Simulation summary

- orthorhombic IrSbS in Pca2_1, #29: r²SCAN mean Bader charge (Ir) -0.23 e, mean Bader charge (Sb) 0.82 e, mean Bader charge (S) -0.59 e
- tetragonal ZnCu15 in P4/mmm, #123: r²SCAN mean Bader charge (Cu) -0.02 e, mean Bader charge (Zn) 0.24 e
- Sr2CrRuO6 in C2/m: r2SCAN+U mean Bader charge (Sr) 1.63 e, mean Bader charge (Cr) 1.94 e, mean Bader charge (Ru) 2.09 e, mean Bader charge (O) -1.21 e
- Sr2PtAuP2 in P-6m2: r²SCAN mean Bader charge (Sr) 1.46 e, mean Bader charge (Pt) -0.89 e, mean Bader charge (Au) -0.62 e, mean Bader charge (P) -0.70 e
- tetragonal RhCo2Cr in I-4m2, #119: r²SCAN mean Bader charge (Cr) 0.83 e, mean Bader charge (Co) -0.02 e, mean Bader charge (Rh) -0.80 e
- monoclinic CrAl2InS6 in C2/c, #15: r²SCAN mean Bader charge (In) 1.50 e, mean Bader charge (Al) 2.35 e, mean Bader charge (Cr) 1.45 e, mean Bader charge (S) -1.28 e
- Ca6Ge2ON in Fm-3m: r²SCAN mean Bader charge (Ca) 1.37 e, mean Bader charge (Ge) -2.30 e, mean Bader charge (O) -1.56 e, mean Bader charge (N) -2.03 e
- orthorhombic CuCaSrGe2Si in Fmmm, #69: r²SCAN mean Bader charge (Sr) 1.38 e, mean Bader charge (Ca) 1.41 e, mean Bader charge (Cu) -0.43 e, mean Bader charge (Ge) -0.87 e, mean Bader charge (Si) -0.63 e
- Cs2RbMnH6 in I4/mmm: r²SCAN mean Bader charge (Cs) 0.78 e, mean Bader charge (Rb) 0.78 e, mean Bader charge (Mn) 1.21 e, mean Bader charge (H) -0.59 e
- trigonal VCaNaCl6 in P-31c, #163: r2SCAN+U+rVV10 mean Bader charge (Na) 0.89 e, mean Bader charge (Ca) 1.60 e, mean Bader charge (V) 1.80 e, mean Bader charge (Cl) -0.71 e
- monoclinic PdCuCl4 in C2/m, #12: r2SCAN+U+rVV10 mean Bader charge (Cu) 0.99 e, mean Bader charge (Pd) 0.71 e, mean Bader charge (Cl) -0.43 e
- orthorhombic Cu5Pt6Si in Cmmm, #65: r²SCAN mean Bader charge (Pt) -0.55 e, mean Bader charge (Cu) 0.39 e, mean Bader charge (Si) 1.32 e